{"formula": "hexagonal Ti(0001) on InSe(0001) [P6_3/mmc]", "xc": "r2SCAN+rVV10", "shortest distance across [Å]": 2.44, "interface dipole [eV]": -0.537}
{"formula": "Im-3m Na(100) on F-43m GaSb(100), fit 2", "xc": "r2SCAN+rVV10", "shortest distance across [Å]": 2.82, "interface dipole [eV]": -1.86}
{"formula": "hexagonal Ru(0001) on cubic NaF(100)", "xc": "r2SCAN+rVV10", "shortest distance across [Å]": 2.71, "interface dipole [eV]": 1.64}
{"formula": "Fm-3m Co2FeAl(110) on P41212 SiO2(100)", "xc": "r2SCAN+rVV10", "shortest distance across [Å]": 1.85}
{"formula": "cubic Co2MnSi(110) on antifluorite K2Te(110)", "xc": "r2SCAN+rVV10", "shortest distance across [Å]": 2.69, "interface dipole [eV]": 2.68}
{"formula": "fcc Cu(100) on tetragonal HfO2(001)", "xc": "r2SCAN+rVV10", "shortest distance across [Å]": 1.98, "interface dipole [eV]": 0.287}
{"formula": "rhombohedral HgIn(11-20) on cubic BP(110), fit 2", "xc": "r2SCAN+rVV10", "shortest distance across [Å]": 2.29, "interface dipole [eV]": -1.49}
{"formula": "hexagonal Ti(10-10) on cubic GaN(100)", "xc": "r2SCAN+rVV10", "shortest distance across [Å]": 1.96, "interface dipole [eV]": -2.84}